Simulation summary

Interstitial vanadium (V, which isn't a vacancy) in diamond cubic Si (Fd-3m) (charge 0, spin 5/2, about Td symmetry, nucleus: Si with 4 Si at 2.35 to 2.36 Å, 8.18 Å from the atom with the most spin, mean of 12 alike) was studied in HSE (remark: the ground state is unsure; the isotropic part lacks core polarization), where its eigenvalue of A(²⁹Si) closest to zero equals -1.14 MHz, its ²⁹Si hyperfine parameter A_2 (principal values ordered by magnitude) equals -1.16 MHz and its largest-magnitude principal value of the ²⁹Si hyperfine tensor equals -1.40 MHz. Within HSE, a germanium atom occupying a silicon lattice site paired with a vacancy on the carbon sublattice (Ge_Si–V_C) in 4H-silicon carbide (4H polytype, charge -1, spin 1/2, on the hexagonal site of C and the hexagonal site of Si, about C1 symmetry, nucleus: Si with 3 C at 1.88 to 1.91 Å, with the most spin) (remark: the isotropic part lacks core polarization) is found to have an eigenvalue of A(²⁹Si) closest to zero of -394 MHz, a ²⁹Si hyperfine parameter A_2 (principal values ordered by magnitude) of -397 MHz and a largest-magnitude principal value of the ²⁹Si hyperfine tensor of -532 MHz.